alpha-alumina, Al-site Ca, q = -1 by HSE06 → on-site IFC of Ca (softest axis) 13.8 eV/Å², on-site force constant of Ca along the intermediate principal axis 25.1 eV/Å², on-site spring constant k$_{max}$ of calcium in the direction of greatest stiffness 25.1 eV/Å²
carbon (Fd$\bar{3}$m), substitutional Ca, charge state -1, 1 unpaired electron by r²SCAN → on-site IFC of Ca (softest axis) 17.4 eV/Å², on-site force constant of Ca along the intermediate principal axis 28.3 eV/Å², on-site spring constant k$_{max}$ of calcium in the direction of greatest stiffness 47.8 eV/Å²
3C-silicon carbide, Si-site Ca, charge state -1, 1 unpaired electron by PBEsol (remark: from a small supercell, whose images affect the defect strongly; sensitive to a small gap between the defect's levels) → on-site IFC of Ca (softest axis) 13.5 eV/Å², on-site force constant of Ca along the intermediate principal axis 13.9 eV/Å², on-site spring constant k$_{max}$ of calcium in the direction of greatest stiffness 16.4 eV/Å²
zinc-blende indium arsenide, In-site Ca, q = -1 by PBEsol (remark: the host's gap nearly or wholly closes in this functional) → isotropic on-site force constant of Ca 6.2 eV/Å²
ZnInGaO4 (R3m), Ca on Zn's site, ordered model, neutral by HSE06 (remark: its small supercell probably lowers the symmetry) → on-site IFC of Ca (softest axis) 12.3 eV/Å², on-site force constant of Ca along the intermediate principal axis 12.4 eV/Å², on-site spring constant k$_{max}$ of calcium in the direction of greatest stiffness 15.0 eV/Å²
wurtzite zinc oxide, Zn-site Ca, electrically neutral by HSE06 → on-site IFC of Ca (softest axis) 10.8 eV/Å², on-site force constant of Ca along the intermediate principal axis 13.2 eV/Å², on-site spring constant k$_{max}$ of calcium in the direction of greatest stiffness 13.2 eV/Å²
zinc-blende gallium arsenide (F$\bar{4}$3m), Ga-site Ca, q = -1 by PBEsol (remark: from a small supercell, whose images affect the defect strongly) → isotropic on-site force constant of Ca 7.5 eV/Å²
MgO (Fm-3m), Ca on Mg's site, neutral by r²SCAN → isotropic on-site force constant of Ca 18.3 eV/Å²